Computed values

Ga2 In1 Se4 [P-42m] by HSE06 hybrid DFT -> DOS near EF (about ±0.2 eV) 0.272 states/eV per atom